Crystal, Symmetry, Theory, Electronic density of states near the Fermi level (within about 0.4 eV) [states/eV per atom]
Ca2MgAg4Al3, No. 115, r²SCAN, 0.482